First-principles data

At the RPBE level, Sn substituting for Co at the Σ11 (113)[1-10] symmetric tilt grain boundary in fluorite CoSi2 (1.07 solute atoms per nm²) (remark: not checked against measurements) shows a ΔE_seg, most stable site, referenced to the like site in bulk CoSi2 (negative for binding) of -0.95 eV.